Simulation summary

| Formula | Symmetry | Functional | DOS within ~0.2 eV of EF [states/eV per atom] | Spin polarization around the Fermi energy [%] | Maximum spin magnetic moment on a single atom [μ_B] |
|---|---|---|---|---|---|
| CoZnSn2O6 | R3 | GGA-PBEsol | 0.289 | -97.33 | 2.526 |